DFT results

Boltzmann equation in PET-MAD, on a structure that the potential relaxed and DFT didn't run on tetragonal Th₂CaN₂F₄ [I4/mmm, No. 139], temperature: 300 finished: mean lattice thermal conductivity at 300 K by the Boltzmann equation in a learned potential = 4.12 W/(m K), lattice thermal conductivity in its best direction at 300 K by the Boltzmann equation in a learned potential = 5.39 W/(m K), lattice thermal conductivity in its worst direction at 300 K by the Boltzmann equation in a learned potential = 1.59 W/(m K), ratio of the best direction's lattice thermal conductivity to the worst's at 300 K by the Boltzmann equation in a learned potential = 3.39, mean lattice thermal conductivity with one isotope of each element at 300 K by the Boltzmann equation in a learned potential = 4.12 W/(m K), mean width of the phonons, as a share of their frequency, at 300 K by the Boltzmann equation in a learned potential = 5.2 %
Boltzmann equation in PET-OMat, on a structure that the potential relaxed and DFT didn't run on hexagonal Sr₃IrC₃N₃ [P6₃/m, No. 176], temperature: 300 finished: mean lattice thermal conductivity at 300 K by the Boltzmann equation in a learned potential = 1.42 W/(m K), mean lattice thermal conductivity with one isotope of each element at 300 K by the Boltzmann equation in a learned potential = 1.42 W/(m K), mean width of the phonons, as a share of their frequency, at 300 K by the Boltzmann equation in a learned potential = 5.8 %, share of the lattice thermal conductivity that is tunnelling between modes at 300 K by the Boltzmann equation in a learned potential = 12 %, share of the heat-carrying phonons' scattering that is by four-phonon collisions at 300 K by the Boltzmann equation in a learned potential = 23 %, free path beyond which half of the heat is carried at 300 K by the Boltzmann equation in a learned potential = 19.8 nm
Boltzmann equation in PET-MAD, on a structure that the potential relaxed and DFT didn't run on KLuO2 [R-3m], temperature: 300 finished: mean lattice thermal conductivity at 300 K by the Boltzmann equation in a learned potential = 9.38 W/(m K), lattice thermal conductivity in its best direction at 300 K by the Boltzmann equation in a learned potential = 11.89 W/(m K), lattice thermal conductivity in its worst direction at 300 K by the Boltzmann equation in a learned potential = 4.36 W/(m K), ratio of the best direction's lattice thermal conductivity to the worst's at 300 K by the Boltzmann equation in a learned potential = 2.73, mean lattice thermal conductivity with one isotope of each element at 300 K by the Boltzmann equation in a learned potential = 9.42 W/(m K), mean width of the phonons, as a share of their frequency, at 300 K by the Boltzmann equation in a learned potential = 2.2 %
Boltzmann equation in PET-OMAD (on a structure that the potential relaxed and DFT didn't) run on Cu2AuNbSe4 [P-42m], temperature: 300 finished: mean lattice thermal conductivity at 300 K by the Boltzmann equation in a learned potential = 1.68 W/(m K)
Boltzmann equation in PET-MAD, on a structure that the potential relaxed and DFT didn't run on rock-salt NaBr [Fm-3m], temperature: 300 finished: mean lattice thermal conductivity at 300 K by the Boltzmann equation in a learned potential = 2.83 W/(m K), lattice thermal conductivity in its best direction at 300 K by the Boltzmann equation in a learned potential = 2.83 W/(m K), lattice thermal conductivity in its worst direction at 300 K by the Boltzmann equation in a learned potential = 2.83 W/(m K), ratio of the best direction's lattice thermal conductivity to the worst's at 300 K by the Boltzmann equation in a learned potential = 1.00, mean lattice thermal conductivity with one isotope of each element at 300 K by the Boltzmann equation in a learned potential = 2.85 W/(m K), mean width of the phonons, as a share of their frequency, at 300 K by the Boltzmann equation in a learned potential = 5.8 %; vs measured: thermal conductivity = 2.5 W/(m K) (298 K)
Boltzmann equation in PET-MAD (on a structure that the potential relaxed and DFT didn't) run on tetragonal ZnAcPO [P4/nmm, No. 129], temperature: 300 finished: mean lattice thermal conductivity at 300 K by the Boltzmann equation in a learned potential = 5.70 W/(m K), lattice thermal conductivity in its best direction at 300 K by the Boltzmann equation in a learned potential = 7.80 W/(m K), mean lattice thermal conductivity with one isotope of each element at 300 K by the Boltzmann equation in a learned potential = 5.80 W/(m K), mean width of the phonons, as a share of their frequency, at 300 K by the Boltzmann equation in a learned potential = 1.8 %, free path beyond which half of the heat is carried at 300 K by the Boltzmann equation in a learned potential = 19.2 nm
Boltzmann equation in PET-MAD, on a structure that the potential relaxed and DFT didn't run on H-LaBO₃, temperature: 300 finished: mean lattice thermal conductivity at 300 K by the Boltzmann equation in a learned potential = 1.97 W/(m K), lattice thermal conductivity in its best direction at 300 K by the Boltzmann equation in a learned potential = 2.68 W/(m K), lattice thermal conductivity in its worst direction at 300 K by the Boltzmann equation in a learned potential = 1.29 W/(m K), ratio of the best direction's lattice thermal conductivity to the worst's at 300 K by the Boltzmann equation in a learned potential = 2.09, mean lattice thermal conductivity with one isotope of each element at 300 K by the Boltzmann equation in a learned potential = 1.99 W/(m K), mean width of the phonons, as a share of their frequency, at 300 K by the Boltzmann equation in a learned potential = 7.6 %
Boltzmann equation in PET-MAD (on a structure that the potential relaxed and DFT didn't) run on tetragonal La₄O₄TeSe [P4/mmm, No. 123], temperature: 300 finished: mean lattice thermal conductivity at 300 K by the Boltzmann equation in a learned potential = 8.00 W/(m K), lattice thermal conductivity in its best direction at 300 K by the Boltzmann equation in a learned potential = 10.60 W/(m K), lattice thermal conductivity in its worst direction at 300 K by the Boltzmann equation in a learned potential = 2.80 W/(m K), ratio of the best direction's lattice thermal conductivity to the worst's at 300 K by the Boltzmann equation in a learned potential = 3.81, mean lattice thermal conductivity with one isotope of each element at 300 K by the Boltzmann equation in a learned potential = 8.10 W/(m K), mean width of the phonons, as a share of their frequency, at 300 K by the Boltzmann equation in a learned potential = 1.6 %
Boltzmann equation in PET-MAD, on a structure that the potential relaxed and DFT didn't run on Ca2CuGa2As3 [P-6m2], temperature: 300 finished: mean lattice thermal conductivity at 300 K by the Boltzmann equation in a learned potential = 4.51 W/(m K), lattice thermal conductivity in its best direction at 300 K by the Boltzmann equation in a learned potential = 5.23 W/(m K), lattice thermal conductivity in its worst direction at 300 K by the Boltzmann equation in a learned potential = 3.08 W/(m K), ratio of the best direction's lattice thermal conductivity to the worst's at 300 K by the Boltzmann equation in a learned potential = 1.70, mean lattice thermal conductivity with one isotope of each element at 300 K by the Boltzmann equation in a learned potential = 4.56 W/(m K), mean width of the phonons, as a share of their frequency, at 300 K by the Boltzmann equation in a learned potential = 1.2 %
Boltzmann equation in PET-MAD, on a structure that the potential relaxed and DFT didn't run on BaBe4O5 [Fmm2], temperature: 300 finished: mean lattice thermal conductivity at 300 K by the Boltzmann equation in a learned potential = 10.36 W/(m K), lattice thermal conductivity in its best direction at 300 K by the Boltzmann equation in a learned potential = 13.49 W/(m K), lattice thermal conductivity in its worst direction at 300 K by the Boltzmann equation in a learned potential = 6.39 W/(m K), ratio of the best direction's lattice thermal conductivity to the worst's at 300 K by the Boltzmann equation in a learned potential = 2.11, mean lattice thermal conductivity with one isotope of each element at 300 K by the Boltzmann equation in a learned potential = 10.39 W/(m K), mean width of the phonons, as a share of their frequency, at 300 K by the Boltzmann equation in a learned potential = 1.7 %
Boltzmann equation in PET-MAD, on a structure that the potential relaxed and DFT didn't run on orthorhombic GaZnRh [Fdd2, No. 43], temperature: 300 finished: mean lattice thermal conductivity at 300 K by the Boltzmann equation in a learned potential = 4.12 W/(m K), lattice thermal conductivity in its best direction at 300 K by the Boltzmann equation in a learned potential = 4.28 W/(m K), lattice thermal conductivity in its worst direction at 300 K by the Boltzmann equation in a learned potential = 3.82 W/(m K), ratio of the best direction's lattice thermal conductivity to the worst's at 300 K by the Boltzmann equation in a learned potential = 1.12, mean lattice thermal conductivity with one isotope of each element at 300 K by the Boltzmann equation in a learned potential = 4.16 W/(m K), mean width of the phonons, as a share of their frequency, at 300 K by the Boltzmann equation in a learned potential = 1.9 %
Boltzmann equation in PET-MAD, on a structure that the potential relaxed and DFT didn't run on tetragonal AgBa₈P₅ [I4̄, No. 82], temperature: 300 finished: mean lattice thermal conductivity at 300 K by the Boltzmann equation in a learned potential = 1.13 W/(m K), lattice thermal conductivity in its best direction at 300 K by the Boltzmann equation in a learned potential = 1.19 W/(m K), lattice thermal conductivity in its worst direction at 300 K by the Boltzmann equation in a learned potential = 1.10 W/(m K), ratio of the best direction's lattice thermal conductivity to the worst's at 300 K by the Boltzmann equation in a learned potential = 1.08, mean lattice thermal conductivity with one isotope of each element at 300 K by the Boltzmann equation in a learned potential = 1.13 W/(m K), mean width of the phonons, as a share of their frequency, at 300 K by the Boltzmann equation in a learned potential = 3.1 %
Boltzmann equation in PET-MAD (on a structure that the potential relaxed and DFT didn't) run on trigonal SrSiP₂O₈ [P3̄, No. 147], temperature: 300 finished: mean lattice thermal conductivity at 300 K by the Boltzmann equation in a learned potential = 4.30 W/(m K), lattice thermal conductivity in its best direction at 300 K by the Boltzmann equation in a learned potential = 5.40 W/(m K), lattice thermal conductivity in its worst direction at 300 K by the Boltzmann equation in a learned potential = 2.00 W/(m K), ratio of the best direction's lattice thermal conductivity to the worst's at 300 K by the Boltzmann equation in a learned potential = 2.74, mean lattice thermal conductivity with one isotope of each element at 300 K by the Boltzmann equation in a learned potential = 4.30 W/(m K), mean width of the phonons, as a share of their frequency, at 300 K by the Boltzmann equation in a learned potential = 2.7 %
Boltzmann equation in PET-MAD (on a structure that the potential relaxed and DFT didn't) run on HfTeSe [P3m1], temperature: 300 finished: mean lattice thermal conductivity at 300 K by the Boltzmann equation in a learned potential = 4.70 W/(m K), lattice thermal conductivity in its best direction at 300 K by the Boltzmann equation in a learned potential = 6.80 W/(m K), lattice thermal conductivity in its worst direction at 300 K by the Boltzmann equation in a learned potential = 0.50 W/(m K), ratio of the best direction's lattice thermal conductivity to the worst's at 300 K by the Boltzmann equation in a learned potential = 12.99, mean lattice thermal conductivity with one isotope of each element at 300 K by the Boltzmann equation in a learned potential = 4.80 W/(m K), mean width of the phonons, as a share of their frequency, at 300 K by the Boltzmann equation in a learned potential = 1.8 %
Boltzmann equation in PET-MAD, on a structure that the potential relaxed and DFT didn't run on monoclinic CdAg₂SiO₄ [P2/c, No. 13], temperature: 300 finished: mean lattice thermal conductivity at 300 K by the Boltzmann equation in a learned potential = 1.94 W/(m K), lattice thermal conductivity in its best direction at 300 K by the Boltzmann equation in a learned potential = 2.70 W/(m K), lattice thermal conductivity in its worst direction at 300 K by the Boltzmann equation in a learned potential = 1.47 W/(m K), ratio of the best direction's lattice thermal conductivity to the worst's at 300 K by the Boltzmann equation in a learned potential = 1.84, mean lattice thermal conductivity with one isotope of each element at 300 K by the Boltzmann equation in a learned potential = 1.95 W/(m K), mean width of the phonons, as a share of their frequency, at 300 K by the Boltzmann equation in a learned potential = 3.5 %
Boltzmann equation in PET-MAD, on a structure that the potential relaxed and DFT didn't run on orthorhombic CdAgRbTe₂ [Pnma, No. 62], temperature: 300 finished: mean lattice thermal conductivity at 300 K by the Boltzmann equation in a learned potential = 0.43 W/(m K), lattice thermal conductivity in its best direction at 300 K by the Boltzmann equation in a learned potential = 0.50 W/(m K), lattice thermal conductivity in its worst direction at 300 K by the Boltzmann equation in a learned potential = 0.38 W/(m K), ratio of the best direction's lattice thermal conductivity to the worst's at 300 K by the Boltzmann equation in a learned potential = 1.30, mean lattice thermal conductivity with one isotope of each element at 300 K by the Boltzmann equation in a learned potential = 0.43 W/(m K), mean width of the phonons, as a share of their frequency, at 300 K by the Boltzmann equation in a learned potential = 6.8 %
Boltzmann equation in PET-MAD, on a structure that the potential relaxed and DFT didn't run on rhombohedral TiMg₂O₄ [R3m, No. 160], temperature: 300 finished: mean lattice thermal conductivity at 300 K by the Boltzmann equation in a learned potential = 15.18 W/(m K), lattice thermal conductivity in its best direction at 300 K by the Boltzmann equation in a learned potential = 15.85 W/(m K), lattice thermal conductivity in its worst direction at 300 K by the Boltzmann equation in a learned potential = 14.84 W/(m K), ratio of the best direction's lattice thermal conductivity to the worst's at 300 K by the Boltzmann equation in a learned potential = 1.07, mean lattice thermal conductivity with one isotope of each element at 300 K by the Boltzmann equation in a learned potential = 15.39 W/(m K), mean width of the phonons, as a share of their frequency, at 300 K by the Boltzmann equation in a learned potential = 1.1 %
Boltzmann equation in PET-OMAD, on a structure that the potential relaxed and DFT didn't run on galenobismutite (Bi₂PbS₄), temperature: 300 finished: mean lattice thermal conductivity at 300 K by the Boltzmann equation in a learned potential = 0.72 W/(m K), lattice thermal conductivity in its best direction at 300 K by the Boltzmann equation in a learned potential = 1.04 W/(m K), lattice thermal conductivity in its worst direction at 300 K by the Boltzmann equation in a learned potential = 0.55 W/(m K), ratio of the best direction's lattice thermal conductivity to the worst's at 300 K by the Boltzmann equation in a learned potential = 1.89, mean lattice thermal conductivity with one isotope of each element at 300 K by the Boltzmann equation in a learned potential = 0.72 W/(m K), mean width of the phonons, as a share of their frequency, at 300 K by the Boltzmann equation in a learned potential = 7.1 %
Boltzmann equation in PET-MAD, on a structure that the potential relaxed and DFT didn't run on monoclinic ScTlNa₂O₄ [P2/c, No. 13], temperature: 300 finished: mean lattice thermal conductivity at 300 K by the Boltzmann equation in a learned potential = 3.12 W/(m K), lattice thermal conductivity in its best direction at 300 K by the Boltzmann equation in a learned potential = 3.83 W/(m K), lattice thermal conductivity in its worst direction at 300 K by the Boltzmann equation in a learned potential = 2.26 W/(m K), ratio of the best direction's lattice thermal conductivity to the worst's at 300 K by the Boltzmann equation in a learned potential = 1.70, mean lattice thermal conductivity with one isotope of each element at 300 K by the Boltzmann equation in a learned potential = 3.12 W/(m K), mean width of the phonons, as a share of their frequency, at 300 K by the Boltzmann equation in a learned potential = 3.2 %
Boltzmann equation in PET-MAD, on a structure that the potential relaxed and DFT didn't run on hexagonal RhAlO₃ [P6₃/mmc, No. 194], temperature: 300, grain: 20 finished: mean lattice thermal conductivity at 300 K by the Boltzmann equation in a learned potential = 70.57 W/(m K), lattice thermal conductivity in its best direction at 300 K by the Boltzmann equation in a learned potential = 85.18 W/(m K), lattice thermal conductivity in its worst direction at 300 K by the Boltzmann equation in a learned potential = 41.36 W/(m K), ratio of the best direction's lattice thermal conductivity to the worst's at 300 K by the Boltzmann equation in a learned potential = 2.06, mean lattice thermal conductivity with one isotope of each element at 300 K by the Boltzmann equation in a learned potential = 70.81 W/(m K), mean width of the phonons, as a share of their frequency, at 300 K by the Boltzmann equation in a learned potential = 0.5 %
Boltzmann equation in PET-OMat, on a structure that the potential relaxed and DFT didn't run on La2Y2OsBr4 [C2/c], temperature: 300 finished: mean lattice thermal conductivity at 300 K by the Boltzmann equation in a learned potential = 0.45 W/(m K), lattice thermal conductivity in its best direction at 300 K by the Boltzmann equation in a learned potential = 0.73 W/(m K), lattice thermal conductivity in its worst direction at 300 K by the Boltzmann equation in a learned potential = 0.31 W/(m K), ratio of the best direction's lattice thermal conductivity to the worst's at 300 K by the Boltzmann equation in a learned potential = 2.38, mean lattice thermal conductivity with one isotope of each element at 300 K by the Boltzmann equation in a learned potential = 0.45 W/(m K), mean width of the phonons, as a share of their frequency, at 300 K by the Boltzmann equation in a learned potential = 4.9 %
Boltzmann equation in PET-MAD, on a structure that the potential relaxed and DFT didn't run on monoclinic La₂CaS₂I₄ [C2/m, No. 12], temperature: 300 finished: mean lattice thermal conductivity at 300 K by the Boltzmann equation in a learned potential = 1.01 W/(m K), lattice thermal conductivity in its best direction at 300 K by the Boltzmann equation in a learned potential = 1.42 W/(m K), lattice thermal conductivity in its worst direction at 300 K by the Boltzmann equation in a learned potential = 0.60 W/(m K), ratio of the best direction's lattice thermal conductivity to the worst's at 300 K by the Boltzmann equation in a learned potential = 2.37, mean lattice thermal conductivity with one isotope of each element at 300 K by the Boltzmann equation in a learned potential = 1.02 W/(m K), mean width of the phonons, as a share of their frequency, at 300 K by the Boltzmann equation in a learned potential = 2.8 %
Boltzmann equation in PET-MAD, on a structure that the potential relaxed and DFT didn't run on orthorhombic SnPtSe [Pca2₁, No. 29], temperature: 300 finished: mean lattice thermal conductivity at 300 K by the Boltzmann equation in a learned potential = 11.75 W/(m K), lattice thermal conductivity in its best direction at 300 K by the Boltzmann equation in a learned potential = 12.35 W/(m K), lattice thermal conductivity in its worst direction at 300 K by the Boltzmann equation in a learned potential = 10.57 W/(m K), ratio of the best direction's lattice thermal conductivity to the worst's at 300 K by the Boltzmann equation in a learned potential = 1.17, mean lattice thermal conductivity with one isotope of each element at 300 K by the Boltzmann equation in a learned potential = 11.99 W/(m K), mean width of the phonons, as a share of their frequency, at 300 K by the Boltzmann equation in a learned potential = 0.4 %
Boltzmann equation in PET-MAD, on a structure that the potential relaxed and DFT didn't run on monoclinic AgNaRbSb [P2₁/m, No. 11], temperature: 300 finished: mean lattice thermal conductivity at 300 K by the Boltzmann equation in a learned potential = 0.65 W/(m K), lattice thermal conductivity in its best direction at 300 K by the Boltzmann equation in a learned potential = 0.73 W/(m K), lattice thermal conductivity in its worst direction at 300 K by the Boltzmann equation in a learned potential = 0.54 W/(m K), ratio of the best direction's lattice thermal conductivity to the worst's at 300 K by the Boltzmann equation in a learned potential = 1.33, mean lattice thermal conductivity with one isotope of each element at 300 K by the Boltzmann equation in a learned potential = 0.65 W/(m K), mean width of the phonons, as a share of their frequency, at 300 K by the Boltzmann equation in a learned potential = 5.3 %